Formula; Case; Theory; Remark; Result
the aqueous cleavage of the Ti-O bond of TiF3-OSi(OH)3 (a cluster model of a silicate of Ti) by HF2⁻; 3 further explicit waters, etchant at 1 mol/L, a path on which the metal first binds the new group; ωB97M-V/SMD//B3LYP-D4; "this method missed its lab check; in ωB97M-V/SMD it lies below a neighboring minimum, so is no barrier from that side; includes the metal's uptake of water; the metal may hold too few waters; forms with a further bridge, which can be much lower, were left out"; ΔG(TS3, H transfer) vs. separated reactants at 25 °C -89.1 kJ/mol
NH3-promoted Si–N hydrolysis of the silicon nitride model cluster Si(NHSiH3)(NH2)2-NH2 in water; 3 added explicit waters, c(etchant) = 1 mol/L, along the associative path; r2SCAN-D4/SMD//B3LYP-D4; this method missed its lab check; "Gibbs free energy of TS3 (Si-N bond cleavage) relative to the separated reactants at 25 °C -4.7 kJ/mol; product-complex free energy at 25 °C, referenced to the free reactants -54.3 kJ/mol"
rupture of the Si–N bond of SiF3-NHSiH3 (a molecular model of silicon nitride) by the HF2⁻ anion together with the NH4⁺ cation in water; microsolvated by 3 additional H2O, c(preassociated etchant) = 1 mol/L, associative path; LC-ωPBE-D3(BJ)/SMD//B3LYP-D4; "this method missed its lab check; in ωB97M-V/SMD it lies below a neighboring minimum, so is no barrier from that side"; free energy of the Si–O bond-forming transition state TS3 relative to the isolated reactants at 25 °C -6.7 kJ/mol
rupture of the Si–N linkage upon H2PO4⁻ attack on Si(NHSiH3)2(NH2)–NH2 (a molecular model of silicon nitride) in aqueous media; 3 added explicit waters, c(etchant) = 1 mol/L, along the associative path; PBE0-D3(BJ)/SMD//B3LYP-D4; this method missed its lab check; "Gibbs free energy of TS3 (Si-N bond cleavage) relative to the separated reactants at 25 °C -6.0 kJ/mol; product-complex free energy at 25 °C, referenced to the free reactants -59.1 kJ/mol"
aqueous W-O scission with HF as the etching species (WO2(OH)-OWO2OH cluster for WO3); 2 additional explicit water molecules, 1 M etchant, pathway in which the metal first binds the incoming group; PBE0-D3(BJ)/SMD//B3LYP-D4; "this method missed its lab check; no saddle was found, so a constrained structure stands in for it; includes the metal's uptake of water; the metal may hold too few waters; forms with a further bridge, which can be much lower, were left out"; Gibbs free energy of TS3 (W-O bond cleavage) relative to the separated reactants at 25 °C 15.1 kJ/mol
aqueous Si-Si cleavage reaction between HF and the Si(OH)3-Si(SiH3)3 cluster model of silicon; 3 added explicit waters, c(etchant) = 1 mol/L, along the associative path; r2SCAN-D4/SMD//B3LYP-D4; "this method missed its lab check; in ωB97M-V/SMD it lies below a neighboring minimum, so is no barrier from that side"; ΔG(TS3, H transfer) vs. separated reactants at 25 °C 15.4 kJ/mol
the aqueous oxidation of the In-P bond of In(OH)2(H2O)-PH2 (a cluster model of InP) by H2O2; 1 further explicit water, etchant at 1 mol/L, multistep oxidation; DLPNO-CCSD(T)/CBS//B3LYP-D4 plus ωB97M-V/SMD solvation; "this method missed its lab check; in ωB97M-V/SMD it lies below a neighboring minimum, so is no barrier from that side; includes the metal's uptake of water; the metal may hold too few waters"; free energy of the third transition state (2 hydrogen transfers) relative to the isolated reactants at 25 °C -291.6 kJ/mol
the aqueous cleavage of the Si-N bond of Si(OSi(OH)3)(OH)2-NHSiH3 (a cluster model of nitride with silica on it) by F⁻ with NH4⁺; 3 further explicit waters, etchant at 1 mol/L, its parts already together, associative path; ωB97M-V/SMD//B3LYP-D4; "this method missed its lab check; in ωB97M-V/SMD it lies below a neighboring minimum, so is no barrier from that side"; "ΔG(TS3, H transfer) vs. separated reactants at 25 °C 21.1 kJ/mol; Gibbs free energy of the fourth transition state (Si-N bond cleavage) relative to the separated reactants at 25 °C 26.2 kJ/mol"
aqueous SiF3-OSiH3 + F⁻ reaction (Si–O cleavage, SiO2 cluster model); 4 added explicit waters, c(etchant) = 1 mol/L, along the associative path; LC-ωPBE-D3(BJ)/SMD//B3LYP-D4; "this method missed its lab check; in ωB97M-V/SMD it lies below a neighboring minimum, so is no barrier from that side"; "free energy of the third transition state (2 hydrogen transfers) relative to the isolated reactants at 25 °C 0.0 kJ/mol; Gibbs free energy change at 25 °C from the separated reactants to transition state 4 (H-transfer step) -3.9 kJ/mol"
the aqueous cleavage of the Si-O bond of Si(NH2)3-OSiH3 (a cluster model of silicon oxynitride) by H2PO4⁻; 3 further explicit waters, etchant at 1 mol/L, associative path; PBE0-D3(BJ)/SMD//B3LYP-D4; "this method missed its lab check; in ωB97M-V/SMD it lies below a neighboring minimum, so is no barrier from that side"; ΔG(TS3, H transfer) vs. separated reactants at 25 °C -12.0 kJ/mol